Simulation summary

According to DFT (r2SCAN), AlY₃F₁₂ (Im3̄m, cubic) (remark: doubtful: the cell and its end members may not have kept one structure) has a ΔE_mix vs. Pm3̄m YF₃ and Pm3̄m AlF₃ of 65.75 meV per atom.